First-principles data

| crystal | space group | system | functional | result |
|---|---|---|---|---|
| RbLiTe | P4/nmm | - | r²SCAN+rVV10 | phonon thermal conductivity κ<sub>ph</sub> in the direction where it is highest, from the Boltzmann equation with r2SCAN at 300 K 2.75 W/(m·K) |
| Cu<sub>3</sub>Ag | P4/nmm, no. 129 | - | r²SCAN, from the Fermi surface | direction-averaged plasma frequency 8.62 eV |
| Sc<sub>2</sub>Ti<sub>2</sub>N<sub>3</sub> | C2/m, no. 12 | (201) face | DFT-r2SCAN | γ<sub>surf</sub> 1.64 J/m2 |
| LaScSi<sub>3</sub> | Cmcm, no. 63 | - | DFT-r2SCAN | electrical resistivity due to phonon scattering at 300 K in the direction of highest conductivity, calculated with r²SCAN 22.86 μΩ·cm; ρ<sub>max</sub>/ρ<sub>min</sub> over crystal directions in r2SCAN 2.82; phonon-limited resistivity at 77 K from the Ziman formula (r2SCAN) 4.25 μΩ·cm; phonon-limited (1/ρ)(dρ/dT) at T = 300 K from r2SCAN 0.395 % per K; Drude mean free time of electrons at 300 K from the r2SCAN functional 12.4 fs; intraband plasma energy at the r2SCAN level 3.20 eV |